Simulation summary

Compound; Space group; System; Functional; Remark; Result
GaAl5P6; P-4m2; B substitutional on Al (BAl) (site 3 of 3), sublattice concentration 1/20; HSE06 hybrid DFT; -; "theoretical largest gap near E_F 2.173 eV; theoretical energy gap between occupied and unoccupied states 2.173 eV"
AuSn5Sb4; I4/mmm; -; PET-OMAD-S (machine-learned potential); without LO-TO splitting; top zone-centre optical mode 130 cm⁻¹
Ga2Al3N5; I4/mmm; (110) surface, 8.2 Å film; optPBE-vdW; -; E_surf 1.3 J/m²
PbCd5S3Te3; Cm; neutral Cd vacancy (VCd) (site 4 of 5), relative to the pure elements, supercell of 36 atoms; r²SCAN+rVV10; doubtful; formation enthalpy 2.4 eV
InSnSe3; P-31m; sheet, 2 layers; r²SCAN+D3(BJ); -; E_vac − E_VBM 5.8 eV
MgMn2Pd5; C2/m; Ag substitutional on Pd (AgPd) (next to 2 Mg, 4 Mn and 6 Pd), sublattice concentration 1/20; BEEF-vdW; -; "average DOS within approximately ±0.4 eV of the Fermi level 0.404 states/eV per atom; total magnetization of the cell 0.070 μB; largest on-site spin moment 3.874 μB"
BaScP; P4/nmm; (100)-oriented surface, 10.5 Å thick; r²SCAN+SOC; doubtful: it includes the strain energy of another functional's geometry; E_surf 0.8 J/m²
Sn4GeC3; Cm; -; PET-OMAD-S (machine-learned potential); -; V/N 19 Å3/atom
Sc2InAl2N5; Imm2; neutral Sc-on-Al antisite (site 1 of 2), 50-atom cell; DFT (PBEsol); -; "theoretical largest gap near E_F 1.239 eV; theoretical energy gap between occupied and unoccupied states 1.239 eV"
BaLaPd2Sb2; P-3m1; (11-20)-oriented surface, 6.8 Å thick; HSE06 hybrid DFT; -; average DOS within approximately ±0.2 eV of the Fermi level 0.622 states/eV per atom
MgTi5Ni6; C2/m; Hf substitutional on Ti (HfTi) (site 2 of 3), sublattice concentration 1/10; HSE06 hybrid DFT; -; ΔE_sub 0.0 eV
Sc2ZrZn; P4/mmm; (110)-oriented surface, 6.8 Å thick; HSE06 hybrid DFT; -; work function 3.4 eV
Hf2Zr2TaS10; P-3m1; neutral H interstitial (H_i), 45 atoms/cell; HSEsol; -; average DOS within approximately ±0.4 eV of the Fermi level 0.256 states/eV per atom
ordered Ga0.5Al0.5BN2; P3m1; -; PBE0; -; "theoretical largest gap near E_F 5.100 eV; theoretical energy gap between occupied and unoccupied states 5.100 eV"
Al2AsSb; P3m1; -; r²SCAN+D3(BJ)+SOC; -; theoretical electronic band gap 0.7 eV
TeAs2; P-3m1; neutral Te vacancy (6-fold site), 63-atom cell, Te-rich; DFT-LDA; doubtful; formation enthalpy 1.8 eV